First-principles data

With HSE06 on r2SCAN geometries, we obtain for an In atom (bonded to 5 O; to 6 O without the defect; 3.88 Å from the defect) at interstitial H (charge -1; as H on metal; nearest metals Zn at 1.7 Å, Ga at 1.7 Å, Ga at 3.1 Å, In at 3.4 Å and In at 3.4 Å) in am-InGaZnO₄ (remark: such values missed their lab check, which had only other elements; a learned potential made the glass; usually not the lowest form at this charge; includes a lasting rearrangement of the glass) a ¹¹⁵In nuclear quadrupole coupling constant (C_Q) of -340 MHz.